{"compound": "La2RhSe", "space_group": "R-3m", "method": "r2SCAN+rVV10", "volume [Å³ per atom]": 27.4}
{"compound": "Ta5Mo2", "space_group": "C2/m", "method": "DFT (r2SCAN)", "elastic constant (C44) [GPa]": 59.0, "elastic constant (C55) [GPa]": 86.6, "elastic constant (C66) [GPa]": 75.0, "elastic constant (C15) [GPa]": 2.4, "elastic constant (C25) [GPa]": -0.9, "elastic constant (C35) [GPa]": 10.8}
{"compound": "Y2Ru2In3", "space_group": "C2/m", "method": "DFT (r2SCAN)", "electrons per atom (filled shells, Y 4d)": 1.9, "band centre from the Fermi level (filled shells, Y 4d) [eV]": -2.12, "electrons per atom (filled shells, Ru 4d)": 7.6, "band centre from the Fermi level (filled shells, Ru 4d) [eV]": -1.64, "electrons per atom (filled shells, In 5s)": 1.1, "band centre from the Fermi level (filled shells, In 5s) [eV]": -6.05}
{"compound": "Mg2Co3P", "space_group": "P63/mmc", "method": "DFT (r2SCAN)", "field gradient Vzz (Mg) [×10²¹ V/m²]": -1.64, "field gradient's asymmetry (Mg)": 0.00, "quadrupole coupling size (Mg) [MHz]": 7.90, "highest NQR line (Mg) [MHz]": 2.37, "field gradient Vzz (Co) [×10²¹ V/m²]": 2.15, "field gradient's asymmetry (Co)": 0.55}